Calculated properties

- Ca2SnO4(101) (Pbam) with a CdTe(110) (F-43m) overlayer: r2SCAN+rVV10 with HSE06 band edges VBM of CdTe relative to Ca2SnO4 1.88 eV, CBM of CdTe relative to Ca2SnO4 -1.30 eV
- Ge0.875Si0.125/GaSb0.5P0.5 heterostructure (substrate: In0.25Ga0.75As(110)): HSE06 + SOC VBM of Ge0.875Si0.125 relative to GaSb0.5P0.5 0.306 eV, calculated band gap of Ge0.875Si0.125 0.392 eV, calculated band gap of GaSb0.5P0.5 1.29 eV